Simulation summary

| formula | space group | method | E_form [eV/atom] |
|---|---|---|---|
| Cd₂In₃MnS₈ | R-3m | DFT (PBEsol) | -0.61 |